Formula  Symmetry  Method  Volume [Å³/atom]
Hg3MgS4  R3m  BLYP+D3(BJ)  25.7